Calculated properties

Task: estimate the PBE+D3(BJ) result for Hf2SeTe3 (space group P3m1) (on the lattice of W2SeTe3).
Answer: electronic density of states near the Fermi level (within about 0.2 eV) 0.804 states/eV per atom

Task: estimate the LDA result for NiFe (space group R3̄m).
Answer: electronic density of states near the Fermi level (within about 0.2 eV) 1.160 states/eV per atom, average Fermi velocity 3.111 10⁵ m/s, spin polarisation near the Fermi level -22.38 % and largest atomic spin magnetic moment 2.199 Bohr magnetons
As measured, Fe0.5Ni0.5 (alloy, Fm-3m) has an ordered moment of 2.6 μB (for Fe, neutron diffraction and magnetometry).